MACE-MPA-0 (machine-learned potential) gives In8P3As5 (space group Pm, monoclinic) (Pm ordering, 54% unlike pairs) a mean atomic volume of 28.5 Å³ per atom.